According to r²SCAN, a tin substitutional on calcium (Sn$_{Ca}$) in post-titanite CaGe$_{2}$O$_{5}$ (1 in 4) has an energy of substitution of 6.02 eV.

At the TM level, Au substituting for Pd (13-fold site) in Zr3Pd2Zn (P4mm) (1 in 8) (remark: doubtful: it includes the strain energy of another functional's geometry) shows an energy of substitution of 0.32 eV.

According to LDA, Bi substituting for Ge (site 2 of 6) in PbSi5Ge6 (P3m1) (1 in 18) (remark: doubtful: it includes the strain energy of another functional's geometry) has an energy of substitution of 1.22 eV.

At the r²SCAN level, a copper substitutional on zinc (Cu$_{Zn}$) (next to 1 S and 3 Se) in monoclinic ordered Mg$_{0.5}$Zn$_{0.5}$S$_{0.5}$Se$_{0.5}$ (Cm, #8) (1 in 8) shows an energy of substitution of 1.93 eV.

According to GGA-PBEsol, Si substituting for Al (site 2 of 3) in SrGa2Al6 (P4/mmm) (1 in 24) (remark: doubtful) has an energy of substitution of 0.45 eV.

At the PET-OMat-S (machine-learned potential) level, Ni substituting for Co in TaMnCoGa (F-43m) (1 in 8) shows an energy of substitution of 0.28 eV.

According to r²SCAN, a titanium substitutional on scandium (Ti$_{Sc}$) in monoclinic yttrium scandium aluminum nitride (YScAl$_{2}$N$_{4}$) (P2/m, #10) (1 in 4) has an energy of substitution of 1.04 eV.

According to r²SCAN, a silicon substitutional on aluminum (Si$_{Al}$) (site 2 of 2) in rhombohedral ordered In$_{0.5}$Al$_{0.5}$Sb (R3m, #160) (1 in 8) has an energy of substitution of 1.70 eV.

At the LAK level, Sb substituting for Sn in SnZrCl6 (R-3) (1 in 4) (remark: doubtful: it includes the strain energy of another functional's geometry) shows an energy of substitution of 2.21 eV.

At the MS1 level, an iridium substitutional on titanium (Ir$_{Ti}$) in orthorhombic barium titanium oxide (BaTiO$_{3}$) (Amm2, #38) (1 in 6) (remark: doubtful: it includes the strain energy of another functional's geometry) shows an energy of substitution of 8.20 eV.

At the PET-OMat-S (machine-learned potential) level, a zinc substitutional on manganese (Zn$_{Mn}$) in τ-MnAl (1 in 16) shows an energy of substitution of 0.73 eV.

According to MACE-MPA-0 (machine-learned potential), Sr substituting for Eu (10-fold site) in Eu3Pt2 (R-3) (1 in 18) has an energy of substitution of 0.37 eV.

According to vdW-DF2, an yttrium substitutional on lanthanum (Y$_{La}$) in orthorhombic La-Pd-Zn-Al compound La$_{2}$Pd$_{4}$ZnAl$_{3}$ (C222, #21) (1 in 8) (remark: doubtful: it includes the strain energy of another functional's geometry) has an energy of substitution of 0.29 eV.

At the GGA-PBEsol level, a cadmium substitutional on silver (Cd$_{Ag}$) in trigonal Sc-Ag-In compound Sc$_{3}$AgIn$_{2}$ (P$\bar{3}$m1, #164) (1 in 6) shows an energy of substitution of -0.07 eV.

At the HSE06 level, a gallium substitutional on zinc (Ga$_{Zn}$) in zinc blende ZnPo (1 in 16) (remark: doubtful: the cell isn't fully relaxed) shows an energy of substitution of 1.10 eV.

According to MACE-MPA-0 (machine-learned potential), an aluminum substitutional on indium (Al$_{In}$) in tetragonal In$_{2}$GaAsSb$_{2}$ (I$\bar{4}$m2, #119) (1 in 10) has an energy of substitution of -0.19 eV.